DFT results

Sc5Ni2Pd [I4/mcm] by r2SCAN => spectral width of the indefinite-permittivity range 0.00 eV, average interband ε₂ between 800 and 2500 nm 46
Fe3Co5 [Cmmm] by r2SCAN => spectral width of the indefinite-permittivity range 0.00 eV, average interband ε₂ between 800 and 2500 nm 14
LaMnNi4 [Cmmm] by r2SCAN => spectral width of the indefinite-permittivity range 0.00 eV, average interband ε₂ between 800 and 2500 nm 40
La2Pd2Ag [P4/mbm] by r2SCAN => spectral width of the indefinite-permittivity range 0.00 eV, average interband ε₂ between 800 and 2500 nm 37
La2PtZn3Al4 [P-4m2] by r2SCAN => spectral width of the indefinite-permittivity range 0.00 eV, average interband ε₂ between 800 and 2500 nm 29
LaMg6Ag [R-3m] by r2SCAN => spectral width of the indefinite-permittivity range 0.00 eV, average interband ε₂ between 800 and 2500 nm 44
Y2AgSn3 [Fmmm] by r2SCAN => spectral width of the indefinite-permittivity range 0.00 eV, average interband ε₂ between 800 and 2500 nm 50
LaAg2GaGe [P4/nmm] by r2SCAN => spectral width of the indefinite-permittivity range 0.00 eV, average interband ε₂ between 800 and 2500 nm 30